First-principles data

| Formula | Symmetry | System | Method | Remark | Result | experiment |
|---|---|---|---|---|---|---|
| wurtzite zinc selenide (10-10) surface | P6₃mc, #186 | film thickness 13.8 Å | LAK | doubtful: it includes the strain energy of another functional's geometry | surface energy 0.4 J m⁻² | ZnSe (F-43m): surface energy 0.6 J/m² ((110) face, fracture energy, fracture experiments) |
| Ga₃As₂Sb (010) surface | Imm2, #44 | film thickness 18.5 Å | HSE06@PBE | - | conduction band minimum below the vacuum level 3.7 eV | - |
| Hg2Zn2Se2TeS | R3m | (11-20) surface, 8.6 Å film | DFT-PBE | - | mean nearest-neighbour distance 2.480 Å; z_max − z_min of the slab's atomic positions 7.150 Å; shortest interatomic distance 2.318 Å | - |
| AgGaSeTe (11-20) surface | P3m1, #156 | film thickness 9.6 Å | DFT-PBEsol | - | surface energy -0.1 J m⁻² | - |
| Ti3CN2 | P-3m1 | (10-10) surface, 7.9 Å film | DFT-PBE | - | workfunction 3.9 eV | - |
| CaZn₄Pd | Cmmm, #65 | - | DFT-PBE | - | volume 18 Å³ per atom | - |
| molybdenum disulfide | - | neutral Va_S center in a sheet, 36-atom simulation cell, biaxially strained in-plane by +1.2% | DFT-PBEsol | - | conduction band minimum below the vacuum level 4.8 eV | - |
| Ga₃Al₂P₃As₂ (100) surface | Imm2, #44 | film thickness 5.9 Å | DFT-PBEsol | - | theoretical E_gap 0.2 eV | - |
| NiRu (11-20) surface | R-3m, #166 | film thickness 5.2 Å | WC | - | average DOS within approximately ±0.2 eV of the Fermi level 2.098 states/eV per atom | - |
| Al₄P₃As | Pm, #6 | neutral Va_As center (site 1 of 2), 32 atoms per supercell, pure elements as reference | MACE-MPA-0 (machine-learned potential) | - | ΔE_f 3.3 eV | - |
| Nb₂W₂SSe₇ | Pm, #6 | - | DFT (LDA) | doubtful | average DOS within approximately ±0.4 eV of the Fermi level 0.368 states/eV per atom | - |
| stannite-type CFTSe | - | neutral Cᵢ center, 32 atoms per supercell, pure elements as reference | MACE-MPA-0 (machine-learned potential) | - | ΔE_f 3.1 eV | - |
| Na₃LiO₂ | Pn-3m, #224 | - | mBJ | doubtful | orientationally averaged effective hole mass (harmonic average) 3.247 m₀ | - |
| scheelite-type lead tungstate (001) surface | I4₁/a, #88 | film thickness 11.9 Å | DFT-PBEsol | - | surface energy 0.3 J m⁻² | - |
| Fe3Ge2 | P-6m2 | (11-20) surface, 7.9 Å film | DFT-PBEsol | - | workfunction 4.8 eV | - |
| palladium thiophosphate | P-3m1, #164 | atomically thin sheet, 1 ML | DFT (LDA) | - | electron effective mass 1.71 m₀ | - |
| CdAlGaS₄ | C2, #5 | - | DFT-PBEsol | - | volume 22 Å³ per atom | - |
| niobium disilicide | - | (0001)-oriented film, roughly 9 angstroms thick | optB88-vdW | - | theoretical E_gap 0.0 eV | - |
| zinc germanium nitride | P3m1, #156 | C_N center (next to 1 Ge and 3 Zn), 1 in every 18 substituted | DFT-PBEsol | doubtful: it includes the strain energy of another functional's geometry | substitutional energy 2.9 eV | - |
| cubic cesium hexabromostannate (111) surface | - | film thickness 6.2 Å | HSE06@PBE | - | conduction band minimum below the vacuum level 4.2 eV | - |
| MnZn2Te3 | Cm | I substituting for Te (next to 2 Mn and 2 Zn), 1 in 18 | DFT-PBE | - | substitutional energy 0.7 eV | - |
| WMoS₂Se₂ | P1, #1 | neutral Va_Se center (site 2 of 4), 24 atoms per supercell, pure elements as reference | DFT (LDA) | doubtful: it includes the strain energy of another functional's geometry | ΔE_f 3.2 eV | - |
| PdNiGeSi (010) surface | Pmc2₁, #26 | film thickness 11.9 Å | DFT-PBE | - | average DOS within approximately ±0.2 eV of the Fermi level 0.453 states/eV per atom | - |
| CuZnO₂ | Pmma, #51 | neutral Va_Zn center, 32 atoms per supercell | DFT-PBEsol | - | average outward breathing displacement of the defect's nearest neighbours 0.129 Å; displacement d_max of the most displaced host atom 0.366 Å | - |